Calculated properties

## rock-salt indium mononitride (#225)
rVV10 results
remark: doubtful
electronic density of states near the Fermi level (within about 0.2 eV): 0.032 states/eV per atom

## ReWTe₄, 2D sheet
r²SCAN results
electronic density of states near the Fermi level (within about 0.2 eV): 0.300 states/eV per atom

## InBP2 (P-4m2)
LDA (VWN) results
electronic density of states near the Fermi level (within about 0.2 eV): 0.068 states/eV per atom

## L12 Cu₃Pd (#221)
PBEsol results
electronic density of states near the Fermi level (within about 0.2 eV): 0.382 states/eV per atom